First-principles data

TiCoRuZn in F-43m | r²SCAN | mean Bader charge (Ti) 1.41 e | mean Bader charge (Co) -0.44 e | mean Bader charge (Ru) -1.07 e | mean Bader charge (Zn) 0.10 e
Sc8CTe3S3 in R-3m | r²SCAN | wavelength (dip in reflectance) 490 nm | reflectance (dip in reflectance) 28 %
Sc₃Pt₂Zn in P-3m1 | r²SCAN | width of hyperbolic range 0.00 eV | mean interband ε2 from 800 to 2500 nm 34
SrAl2SiO3N2 in P212121 | r²SCAN | electrons per atom (filled shells, N 2p) 4.6 | band centre from the valence band top (filled shells, N 2p) -2.28 eV
Ni12In3Sb in P4/mmm, 121Sb Mössbauer spectrum | r²SCAN | isomer shift against InSb (Sb) 2.84 mm/s | quadrupole coupling (Sb) -0.63 mm/s | field gradient Vzz (Sb) 1.44 ×10²¹ V/m² | field gradient's asymmetry (Sb) 0.00
NdDy3S6 in P21/m | r²SCAN | formation energy -2.42 eV/atom
C₂₅H₂₈N₂O₁₂S₂ in P1 | r2SCAN+rVV10 | hole mass (at 3° from a) 3.9 m_e | hole mass (at 13° from b) 15 m_e
AgI₂ in P-1 | r2SCAN+rVV10 | field gradient Vzz (Ag) 3.72 ×10²¹ V/m² | field gradient's asymmetry (Ag) 0.41
Rb₂NbCl₅F in I4mm | r2SCAN+rVV10 | largest spin moment within a sphere 0.41 μB
PuI2F4 in P-1 | r2SCAN+rVV10 | magnetisation 0.32 T | spin polarisation at Fermi level 79 %
Fr₂RbTaTe₄ in I-42m | r2SCAN+rVV10 | field gradient Vzz (Fr) -24.5 ×10²¹ V/m² | field gradient's asymmetry (Fr) 0.33 | field gradient Vzz (Rb) -5.86 ×10²¹ V/m² | field gradient's asymmetry (Rb) 0.00 | quadrupole coupling size (Rb) 18.9 MHz | highest NQR line (Rb) 9.46 MHz
Sc₂FePd in P4/mmm | r²SCAN | mean Bader charge (Sc) 1.45 e | mean Bader charge (Fe) -1.38 e | mean Bader charge (Pd) -1.52 e
ReBr₃ in R-3m | r2SCAN+rVV10 | elastic constant (C11) 36.1 GPa | elastic constant (C12) 15.9 GPa | elastic constant (C13) 10.5 GPa | elastic constant (C33) 13.1 GPa | elastic constant (C44) 10.3 GPa | elastic constant (C14) -4.2 GPa
Ti₄AgAu in P4/mmm | r²SCAN | nearest neighbours (Ti–Ti) 2.80 Å | nearest neighbours (Ti–Au) 2.85 Å | nearest neighbours (Ti–Ag) 2.90 Å
CrZrO₄ in P1 | r2SCAN+U | energy above hull 78 meV/atom | density 5.16 g/cm³
MnW(PO₄)₂ in P2₁/m | r2SCAN+U shifted to the HSE06 gap | refractive index at long wavelengths 1.84 | electronic permittivity 3.39 | refractive index at 589 nm 1.90 | birefringence at long wavelengths 0.048 | birefringence at 589 nm 0.056 | onset of direct absorption at 1 per μm 2.25 eV